Computed values

At the r2SCAN level, Mn3GaB (space group #221) shows a volume of 13.1 A^3/atom.